At the ωB97M-V//r2SCAN+rVV10 level, RuCp2 adsorbed on α-quartz SiO2(0001) with 9.7 geminal silanols per nm² (coverage 0.70 per nm², intact) (remark: the same calculation in r2SCAN+rVV10 missed its lab check) shows an adsorption energy E_ads (negative = exothermic) of -0.61 eV.

At the r2SCAN+rVV10 level, MoO2Cl2 adsorbed on amorphous HfO2 (F: 6.7 nm⁻²) (coverage 0.84 per nm², intact) (remark: not checked against measurements; one small patch, and a learned potential made the glass; the surface is metastable, as it has a lower form; at best metastable, as a reacted form is lower in r2SCAN+rVV10) shows an adsorption energy E_ads (negative = exothermic) of -1.47 eV.